According to GGA-PBEsol, ZnAg3Cu3Ni (Amm2, orthorhombic) has an average DOS within approximately ±0.4 eV of the Fermi level of 0.367 states/eV per atom and a NiCu6Zn–NiAg6Zn mixing energy (P4/mmm endmembers as reference) of 54.36 meV per atom.